Within LAK on r²SCAN geometries, orthorhombic MgZnO₂ (Pmc2₁) doped with Mo at 3.12% of the Mg sites, i.e. 6.6×10²⁰ Mo per cm³ (ordered alloy, periodic array of neutral dopants, at the undoped r2SCAN lattice, site symmetry 1, no spin-orbit coupling) (remark: not checked against measurements; another form is close in energy, and other methods may prefer it) is found to have a band centre of the minority-spin Mo d states in the conduction band above the VBM of 4.94 eV, a lower edge of the minority-spin Mo d resonance in the conduction band relative to the valence band maximum of 4.46 eV, an upper edge of the minority-spin Mo d resonance in the conduction band relative to the VBM of 6.00 eV, a minority-spin Mo d-level occupancy in the CB of 0.0 % and a Mo-projected weight of the minority-spin Mo d level within the conduction band of 59 %.